First-principles data

* pristine W(110), reaction Hf(OiPr)4 → Hf(OiPr)3* + OiPr* (Hf(OiPr)4 = tetraisopropoxohafnium) at a full inhibitor layer of bis(dimethylamino)dimethylsilane (bound by SiMe2(NMe2)2 → SiC4H12N* + C2H6N*; 1.3 per nm²), 1.48 nm² supercell, gas pressure 10 Pa: transition-state theory on optB88-vdW//r2SCAN+rVV10 (remark: not checked against measurements; from a constrained structure, not a true saddle; the inhibitors move aside, over an unknown barrier; with estimated vibrations) log10 of the rate constant of the reaction from the adsorbed state in s⁻¹ (250 °C) -13.8
* bare Ru(0001), reaction [C6H6N]* + HfCp2Cl2 → Cl* + [C6H6N]Hf(C5H5)2Cl* (HfCp2Cl2 = dichlorobis(cyclopentadienyl)hafnium) at a full inhibitor layer of aniline (bound by aniline → C6H6N* + ½ H2; 1.9 per nm²), 1.57 nm² cell, gas at 10 Pa: transition-state theory on rev-vdW-DF2//r2SCAN+rVV10 (remark: not checked against measurements; with estimated vibrations) log10 of the rate constant of the reaction from the adsorbed state in s⁻¹ (250 °C) 9.7
* amorphous Al2O3 surface with an OH density of 7.2 nm⁻², reaction MoF6 → MoF5* + F* at a full inhibitor layer of acetic acid (bound by AcOH + OH* → C2H3O2* + H2O; 5.4 per nm²), less one molecule per cell,, 1.11 nm² supercell, gas pressure 10 Pa: transition-state theory on rev-vdW-DF2//r2SCAN+rVV10 (remark: not checked against measurements; one patch of a glass that a learned potential made; the reference layer relaxed to a lower form; the slab has a lower form; with estimated vibrations) log10 of the rate constant of the reaction from the adsorbed state in s⁻¹ (400 °C) -2.0
* amorphous SiO2 surface with an OH density of 4.1 nm⁻², reaction [C2H3O2]* + WF6 → F* + [C2H3O2]WF5 at a full inhibitor layer of acetic acid (bound by AcOH + OH* → C2H3O2* + H2O; 3.4 per nm²), less one molecule per cell,, 1.45 nm² supercell, gas pressure 10 Pa: transition-state theory on optB88-vdW//r2SCAN+rVV10 (remark: not checked against measurements; an unconfirmed saddle; one patch of a glass that a learned potential made; the slab has a lower form; with estimated vibrations) log10 of the rate constant of the reaction from the adsorbed state in s⁻¹ (400 °C) 3.4
* bare TiN(100) slab, reaction [C5H4N]* + Ru(PhEt)(Et-chd) → [C5H4N]Ru(PhEt)* + Et-chd (Ru(PhEt)(Et-chd) = (1-ethyl-1,4-cyclohexadiene)(ethylbenzene)ruthenium) at a full inhibitor layer of pyridine (bound by pyridine → C5H4N* + ½ H2; 4.5 per nm²), less one molecule per cell,, 1.78 nm² supercell, gas pressure 10 Pa: transition-state theory on rev-vdW-DF2//r2SCAN+rVV10 (remark: not checked against measurements; from a constrained structure, not a true saddle; its electronic state is in doubt; with estimated vibrations) log10 of the rate constant of the reaction from the adsorbed state in s⁻¹ (250 °C) -37.2
* amorphous Si3N4 with surface densities of 4.3 NH2 and 4.3 NH per nm², reaction [C2H3O2]* + MoO2Cl2 → Cl* + [C2H3O2]MoO2Cl at a full inhibitor layer of acetic acid (bound by AcOH + NH2* → C2H3O2* + NH3; 4.3 per nm²), less one molecule per cell,, 1.16 nm² supercell, gas pressure 10 Pa: transition-state theory on rev-vdW-DF2//r2SCAN+rVV10 (remark: not checked against measurements; from a constrained structure, not a true saddle; its edge-sharing tetrahedra may be unusually reactive; one patch of a glass that a learned potential made; the slab has a lower form; with estimated vibrations) log10 of the rate constant of the reaction from the adsorbed state in s⁻¹ (400 °C) -0.5
* amorphous HfO2 surface with an OH density of 6.7 nm⁻², reaction C3H9Si* + H2O → C3H10OSi + H* at a full inhibitor layer of chlorotrimethylsilane (bound by SiMe3Cl + H* → SiC3H9* + HCl; 2.5 per nm²), 1.19 nm² supercell, gas pressure 10 Pa: transition-state theory on ωB97M-V//r2SCAN+rVV10 (remark: r2SCAN+rVV10 missed its lab check on layers' densities and losses; one patch of a glass that a learned potential made; with estimated vibrations) log10 of the rate constant of the reaction from the adsorbed state in s⁻¹ (250 °C) -8.0
* amorphous Ta2O5 surface with an OH density of 4.7 nm⁻², reaction Ru(tmm)(CO)3 → Ru(tmm)(CO)2* + CO (Ru(tmm)(CO)3 = tricarbonyl(trimethylenemethane)ruthenium) at a full inhibitor layer of ethanol (bound by EtOH + OH* → C2H5O* + H2O; 4.7 per nm²), 1.27 nm² supercell, gas pressure 10 Pa: transition-state theory on ωB97M-V//r2SCAN+rVV10 (remark: not checked against measurements; a surface atom is drawn up, over an unknown barrier; from a constrained structure, not a true saddle; one patch of a glass that a learned potential made; the slab has a lower form; with estimated vibrations) log10 of the rate constant of the reaction from the adsorbed state in s⁻¹ (250 °C) -22.9
* pristine Mo(110), reaction [C5H7O2]* + Ru(tmm)(CO)3 → [C5H7O2]Ru(tmm)(CO)2* + CO (Ru(tmm)(CO)3 = tricarbonyl(trimethylenemethane)ruthenium) at a full inhibitor layer of acetylacetone (enol) (bound by Hacac → C5H7O2* + ½ H2; 3.3 per nm²), 1.54 nm² supercell, gas pressure 10 Pa: transition-state theory on optB88-vdW//r2SCAN+rVV10 (remark: not checked against measurements; a higher saddle may lie on the way; an unconfirmed saddle; with estimated vibrations) log10 of the rate constant of the reaction from the adsorbed state in s⁻¹ (250 °C) -15.0